DFT results

Formula & Case & Theory & Remark & Harmonic wavenumber [cm-1] \\
\hline
α-cristobalite SiO$_2$(101) surface with 4.9 single silanol groups per nm² & band of the C-C stretch of CH2 bonded to two C (mixed with the rock of CH2 bonded to two C; the 2nd highest in wavenumber of 4 such; one mode per cell) at the reacting site after the step O-H* + Ir(EtCp)(cod) → O-Ir(cod)* + EtCpH (cod = 1,5-cyclooctadiene), 1.6 nm² cell & PBEsol & such values missed their lab check in r2SCAN+rVV10; another conformer than in r2SCAN+rVV10; the product may have lower forms & 1004 \\